First-principles data

InAu3 (Pmmn) by DFT (PBEsol) => density of states within about 0.2 eV of the Fermi energy 0.312 states/eV per atom
SnSi2 (Imma) by DFT-LDA (remark: doubtful) => density of states within about 0.2 eV of the Fermi energy 0.134 states/eV per atom
rock-salt GeC (Fm-3m), (001) surface, 6.5 Å film by revPBE (remark: doubtful) => density of states within about 0.2 eV of the Fermi energy 0.448 states/eV per atom
CoAg (P-6m2), (11-20) surface, 9.3 Å film by WC => density of states within about 0.2 eV of the Fermi energy 1.176 states/eV per atom, spin polarisation near the Fermi level -71.32 %, max. atomic spin moment ms 1.840 Bohr magnetons
ZnPt3, (111) surface slab, thickness t ≈ 9 Å by WC => density of states within about 0.2 eV of the Fermi energy 0.951 states/eV per atom
(010)-oriented V2CoSe4 surface (C2/m), 6.7 Å thick film by DFT-LDA => density of states within about 0.2 eV of the Fermi energy 0.730 states/eV per atom
(10-10)-oriented Sn2CGe surface (P63mc), 16.9 Å thick film by DFT (PBEsol) => density of states within about 0.2 eV of the Fermi energy 0.411 states/eV per atom
Ni2PtFe (Pmmm) by DFT (r2SCAN) => density of states within about 0.2 eV of the Fermi energy 0.774 states/eV per atom, mean Fermi velocity ⟨vF⟩ 3.395 10⁵ m/s, spin polarisation near the Fermi level -58.46 %, max. atomic spin moment ms 3.143 Bohr magnetons
hcp La (P63/mmc), (0001) surface, 12.1 Å film by DFT (PBE) (remark: doubtful: the average over energy may be far from the value at the Fermi level itself, and can even change the other way) => density of states within about 0.2 eV of the Fermi energy 2.050 states/eV per atom
Al2CuMg, (001) surface slab, thickness ≈ 14 Å, Ti substituted for the outermost Al by DFT (PBEsol) => density of states within about 0.2 eV of the Fermi energy 0.576 states/eV per atom, spin polarisation near the Fermi level 43.87 %, max. atomic spin moment ms 0.967 Bohr magnetons
Ru3Co4 (C2/m), (100) surface, 4.1 Å film by DFT-LDA => density of states within about 0.2 eV of the Fermi energy 2.217 states/eV per atom
AuZnGa (P-62m) by DFT (r2SCAN) (remark: doubtful) => density of states within about 0.2 eV of the Fermi energy 0.261 states/eV per atom
(101)-oriented D0c AlPt3 surface, 8.9 Å thick film by DFT (PBE) => density of states within about 0.2 eV of the Fermi energy 0.868 states/eV per atom
Ti2PtNiSi2 (P21/m), (010) surface, 7.4 Å film by DFT (PBE) => density of states within about 0.2 eV of the Fermi energy 0.847 states/eV per atom
(11-20)-oriented AlAg surface (R-3m), 8.8 Å thick film by WC => density of states within about 0.2 eV of the Fermi energy 0.406 states/eV per atom
(10-10)-oriented hexagonal close-packed Tc surface, 4.7 Å thick film by vdW-DF => density of states within about 0.2 eV of the Fermi energy 1.292 states/eV per atom
(010)-oriented IrTiO4 surface (P21/c), 9.7 Å thick film by DFT (PBEsol) => density of states within about 0.2 eV of the Fermi energy 0.368 states/eV per atom
MgCo3O4 (C2/m), (100) surface, 9.5 Å film by DFT (PBEsol) (remark: not the ground state) => density of states within about 0.2 eV of the Fermi energy 0.790 states/eV per atom, max. atomic spin moment ms 2.440 Bohr magnetons
NbC, (110) surface slab, thickness ≈ 13 Å, W substituted for the outermost Nb by DFT (r2SCAN) => density of states within about 0.2 eV of the Fermi energy 0.358 states/eV per atom
(110)-oriented ordered Ba0.1Sr0.1Ca0.8 surface (P4/m), 6.2 Å thick film by DFT (PBEsol) (remark: doubtful) => density of states within about 0.2 eV of the Fermi energy 1.345 states/eV per atom
Sn2Pt, (111) surface slab, thickness ≈ 11 Å, Ru substituted for the outermost Sn by DFT (PBE) => density of states within about 0.2 eV of the Fermi energy 0.911 states/eV per atom, spin polarisation near the Fermi level -33.16 %, max. atomic spin moment ms 0.737 Bohr magnetons
LiZn3 (P63/mmc) by DFT (PBE) => density of states within about 0.2 eV of the Fermi energy 0.262 states/eV per atom
(11-20)-oriented Sn2PdAu surface (P-3m1), 4.2 Å thick film by DFT (PBE) => density of states within about 0.2 eV of the Fermi energy 0.401 states/eV per atom
(10-10)-oriented MnSe surface (P63/mmc), 6.5 Å thick film by DFT-LDA (remark: not the ground state) => density of states within about 0.2 eV of the Fermi energy 0.800 states/eV per atom, spin polarisation near the Fermi level -1.32 %, max. atomic spin moment ms 3.540 Bohr magnetons
CrAlB3 (Cm), (010) surface, 8.8 Å film by DFT (r2SCAN) (remark: doubtful) => density of states within about 0.2 eV of the Fermi energy 0.348 states/eV per atom
(11-20)-oriented TiHf2CN2 surface (P3m1), 9.5 Å thick film by DFT (r2SCAN) => density of states within about 0.2 eV of the Fermi energy 0.352 states/eV per atom
PbAuY, (110) surface slab, thickness ≈ 10 Å, Hg substituted for the outermost Au by optB86b-vdW => density of states within about 0.2 eV of the Fermi energy 0.668 states/eV per atom
Cu2MoTi (Pmn21) by DFT (PBE) => density of states within about 0.2 eV of the Fermi energy 1.124 states/eV per atom
(100)-oriented FeB-type HfSi surface, 10.2 Å thick film by rVV10 => density of states within about 0.2 eV of the Fermi energy 0.629 states/eV per atom
(100)-oriented Au5Mn2 surface (C2/m), 13.5 Å thick film by DFT-LDA => density of states within about 0.2 eV of the Fermi energy 0.420 states/eV per atom, spin polarisation near the Fermi level -30.62 %, max. atomic spin moment ms 4.105 Bohr magnetons
(0001)-oriented MnNb2 surface (P-3m1), 14.2 Å thick film by DFT (PBEsol) (remark: doubtful) => density of states within about 0.2 eV of the Fermi energy 0.937 states/eV per atom
(110)-oriented Al4PtCoRu2 surface (P4/mmm), 4.2 Å thick film by DFT (PBEsol) => density of states within about 0.2 eV of the Fermi energy 1.063 states/eV per atom, spin polarisation near the Fermi level -30.22 %, max. atomic spin moment ms 1.108 Bohr magnetons